Calculated properties

According to r2SCAN, Gd2Cl3 (C2/m) has a largest local moment of 7.19 μ_B, a spontaneous magnetization of 0.00 T and an E(lowest non-FM order) − E(FM) of -65 meV per magnetic atom. In experiments on Gd2Cl3 (phase not stated), the ordered moment is 5.5 μB (single crystal, for Gd, Gd1 site (octahedra bases), not saturated at 14.5 K, neutron diffraction).